Calculated properties

Calculations on a suspended (11-20)-oriented film, 0.84 nm in thickness, of Pd₂Al₃ [P-3m1, trigonal] (number of atomic layers: 4, T: 300 K, transport axis: [0001]) with r²SCAN (remark: not checked against measurements) yield a ballistic conductance per width (Fermi level shifted by -0.2 eV) of 6.85 G₀/nm, a ballistic conductance per width (Fermi level shifted by -0.1 eV) of 6.57 G₀/nm, a ballistic conductance per width (Fermi level shifted by +0.1 eV) of 6.50 G₀/nm and a ballistic conductance per width (Fermi level shifted by +0.2 eV) of 6.19 G₀/nm.